Computed values

La3Al2 [Immm, No. 71], (001) slab by r2SCAN -> work function 2.1 eV
Ti2Ni2In [P42/mnm, No. 136], (212) slab, non-spin-polarized by r2SCAN -> work function 4.2 eV
ZrMoAl6 [P4/mmm], (111) surface by r2SCAN -> work function 4.1 eV
Ag6BiF12 [R-3, No. 148], (14-50) slab by r2SCAN -> work function 6.5 eV
YAu2Zn3 [P6/mmm], (11-21) surface by r2SCAN -> work function 4.1 eV
MgAl [P4/mmm, No. 123], (201) slab by r2SCAN+rVV10 -> work function 3.9 eV
Nb3Bi [Pm-3n], (310) surface by r2SCAN -> work function 3.8 eV
In2Ti5N3 [R-3m], (01-12) surface by r2SCAN -> work function 3.7 eV